r2SCAN+rVV10, against HSE06's band edges gives Cu on the Zn site in InZn4AsSe4 [P1, No. 1] a copper acceptor ionization energy of 0.93 eV and a depth of the deepest CTL from the closest band edge of 0.87 eV.